{"formula": "AlCuPtIr", "sg": "No. 216", "case": "neutral vacant Ir site (Va_Ir), supercell size: 32 atoms", "xc": "HSE", "density of states within about 0.4 eV of the Fermi level [states/eV per atom]": 0.246}
{"formula": "A15 Nb3Pt", "sg": "Pm-3n", "case": "Rh substituting for Pt, 1 in 8", "xc": "DFT-LDA", "density of states within about 0.4 eV of the Fermi level [states/eV per atom]": 1.105}